Calculated properties

crystal & symmetry & case & functional & remark & ²⁷Al Fermi contact coupling A_iso [MHz] & ²⁷Al anisotropic hyperfine constant b (A∥ = a + 2b) [MHz] \\
\hline
wurtzite AlN & No. 186 & complex formed by Zn at the Al position and Ca at the Al position (Zn_Al–Ca_Al), charge -1, spin 1/2, about Cs symmetry, nucleus: Al with 4 N at 1.86 to 1.89 Å, 1.86 Å from the atom with the most spin, mean of 2 alike & r²SCAN on HSE06 geometries & the isotropic part lacks core polarization & -26.9 & 0.56 \\